Simulation summary

With DFT (r2SCAN), we obtain for orthorhombic LaGaO3 (Pnma) (at 300 K) a median mean free path of heat carriers of 27 nm, a median v$_g$ (heat carriers) of 2.9 km s⁻¹ and a median τ$_{ph}$ (heat carriers) of 9.1 ps.
With hybrid DFT (HSE06), we obtain for rhombohedral strontium hexafluorogermanate (R$\bar{3}$) an electronic part of the relative permittivity (ε$_{el}$) of 1.95, an index of refraction (n) of 1.40, a birefringence δ of 0.008, a below-bandgap Fresnel reflectance of 0.027 and an α$_{el}$ of 6.86 Å³ per formula unit.
With r²SCAN+rVV10, we obtain for monoclinic Sr$_6$TeSe$_5$ (C2/m) (absolute temperature 600 K) a single-grain lattice thermal conductivity κ$_l$ (a axis, 100 nm grain) of 2.8 W m⁻¹ K⁻¹, a κ$_L$ along b in a single 100 nm grain of 2.5 W m⁻¹ K⁻¹ and a c-axis κ$_{ph}$ within one 100 nm crystallite of 2.8 W m⁻¹ K⁻¹.
Calculations on C4H14F5N2Sc (Ibam) with r²SCAN and r²SCAN+rVV10 yield an ε(0) of 6.0.
Calculations on mobile holes (h⁺) in monoclinic hafnium trisulfide (P2$_1$/m) with r²SCAN + SOC yield a 900 K Seebeck coefficient when doped to 1e+18 carriers per cubic centimeter of 758 uV/K, a 900 K Seebeck coefficient when doped to 1e+19 carriers per cubic centimeter of 565 uV/K, a 900 K Seebeck coefficient when doped to 1e+20 carriers per cubic centimeter of 368 uV/K and a 900 K Seebeck coefficient when doped to 1e+21 carriers per cubic centimeter of 185 uV/K.
With DFT (r2SCAN), we obtain for hexagonal LaAu$_2$ (P6/mmm) a resistivity ρ$_a$ at room temperature of 29 μΩ cm and a resistivity parallel to c at room temperature of 40 μΩ cm.
Calculations on Ca3AlSb3 (Pnma) (at 300 K) with r²SCAN+rVV10 yield a median speed of the phonons responsible for heat conduction along the hardest heat-flow direction of 1.7 km s⁻¹ and a κ-weighted median phonon lifetime for transport along the least conductive direction of 15 ps.
With hybrid DFT (HSE06), we obtain for the Mo 3d5/2 core level of CaMoO4 (C2/m) a core-level binding energy referenced to the VBM of 228.30 eV.
With DFT (r2SCAN), we obtain for cubic TaNiGa (F$\bar{4}$3m) (absolute temperature 300 K) a frequency at 50% cumulative lattice thermal conductivity of 58 cm⁻¹ and a frequency at 90% cumulative lattice thermal conductivity of 121 cm⁻¹.
With DFT (r2SCAN), we obtain for orthorhombic BiScO$_4$ (Cmmm) (absolute temperature 600 K) a median mean free path of heat carriers of 22 nm, a median v$_g$ (heat carriers) of 3.3 km s⁻¹ and a median τ$_{ph}$ (heat carriers) of 6.9 ps.
With r²SCAN+U + SOC, we obtain for holes in Li2NiO2 (Immm) a 900 K Seebeck coefficient when doped to 1e+18 carriers per cubic centimeter of 881 uV/K, a 900 K Seebeck coefficient when doped to 1e+19 carriers per cubic centimeter of 683 uV/K, a 900 K Seebeck coefficient when doped to 1e+20 carriers per cubic centimeter of 485 uV/K and a 900 K Seebeck coefficient when doped to 1e+21 carriers per cubic centimeter of 289 uV/K.
With r²SCAN+rVV10, we obtain for monoclinic Zn$_2$Sn$_2$Sb$_3$P (C2) (absolute temperature 300 K) a cubic anharmonic force as a percentage of the harmonic force at classical thermal displacements of 18, a 4ph percentage of the scattering rate of heat-carrying modes of 13 and a percentage contribution of tunneling to thermal conductivity of 1.
With r²SCAN and HSE06, we obtain for hexagonal La$_4$MnOSe$_6$ (P6$_3$mc) an ε(0) of 22.9.
Calculations on monoclinic MnSbSe$_4$ (C2/m) with r²SCAN+rVV10 yield a F$_{vib}$ including zero-point energy at 50 K of 26 meV per atom, a F$_{vib}$ including zero-point energy at 100 K of 22 meV per atom, a F$_{vib}$ including zero-point energy at 200 K of 0.0 meV per atom, a F$_{vib}$ including zero-point energy at 298 K of -33 meV per atom, a F$_{vib}$ including zero-point energy at 600 K of -178 meV per atom and a F$_{vib}$ including zero-point energy at 1000 K of -430 meV per atom.
Calculations on cubic CoNi$_3$Si$_8$ (Pm$\bar{3}$m) with DFT (r2SCAN) yield a Co–Si nearest-neighbor distance of 2.30 Å and a Ni–Si nearest-neighbor distance of 2.32 Å.
With HSE06 + SOC, we obtain for conduction-band electrons in tetragonal Ag$_2$InGaSe$_4$ (I$\bar{4}$) a maximum S²σ/τ at room temperature of 1.3 ×10¹⁰ W/(m K² s), a maximum S²σ/τ at 600 K of 3.6 ×10¹⁰ W/(m K² s) and a maximum S²σ/τ at 900 K of 6.4 ×10¹⁰ W/(m K² s).
With DFT (r2SCAN), we obtain for hexagonal SrNi$_3$Ge$_2$ (P6$_3$/mmc) a phonon energy at which the cumulative resistivity at 77 K reaches 50% of its total of 11 meV.
With r²SCAN+rVV10 and r²SCAN, we obtain for orthorhombic CH$_5$FO$_4$PSc (P2$_1$2$_1$2$_1$) a single-crystal elastic constant C11 of 74.3 GPa, a single-crystal elastic constant C12 of -1.2 GPa, a single-crystal elastic constant C13 of -15.9 GPa, a single-crystal elastic constant C22 of 61.4 GPa, a single-crystal elastic constant C23 of 31.7 GPa and a single-crystal elastic constant C33 of 56.8 GPa.
Calculations on monoclinic K$_2$BeO$_2$ (P2$_1$/c) (absolute temperature 300 K) with DFT (r2SCAN) yield a cubic anharmonic force as a percentage of the harmonic force at classical thermal displacements of 19, a 4ph percentage of the scattering rate of heat-carrying modes of 25 and a percentage contribution of tunneling to thermal conductivity of 44.
Calculations on monoclinic Sr$_6$Te$_5$Se (C2/m) with r²SCAN+rVV10 yield an rms vibrational amplitude of strontium along a single axis at T = 298 K of 0.109 Å, an rms vibrational amplitude of tellurium along a single axis at T = 298 K of 0.104 Å and an rms vibrational amplitude of selenium along a single axis at T = 298 K of 0.106 Å.
Calculations on Zr2Pd2InSb (I-42d) (at 600 K) with DFT (r2SCAN) yield a frequency at 50% cumulative lattice thermal conductivity of 58 cm⁻¹ and a frequency at 90% cumulative lattice thermal conductivity of 140 cm⁻¹.
With r²SCAN + SOC, we obtain for electrons in MgCd4Se5 (R3m) a 300 K Seebeck coefficient when doped to 1e+18 carriers per cubic centimeter of -231 uV/K, a 300 K Seebeck coefficient when doped to 1e+19 carriers per cubic centimeter of -81 uV/K and a 300 K Seebeck coefficient when doped to 1e+20 carriers per cubic centimeter of -20 uV/K.
Calculations on rhombohedral In$_3$AlO$_6$ (R$\bar{3}$) (absolute temperature 300 K) with DFT (r2SCAN) yield a phonon frequency below which 50% of the heat is carried for a grain size of 100 nm of 78 cm⁻¹ and a phonon frequency below which 90% of the heat is carried for a grain size of 100 nm of 168 cm⁻¹.
With DFT (r2SCAN), we obtain for orthorhombic ZnAlON (Pmc2$_1$) a spontaneous electric polarisation (P$_s$) of 116 μC/cm², an upper-bound estimate of the polarization reversal barrier E$_b$ of 149 meV per atom, an upper bound on the polar well depth of 142 meV per atom, an upper bound on the ideal switching field of 52.8 MV/cm and a nonpolar reference energy per atom above the polar state of 142 meV per atom.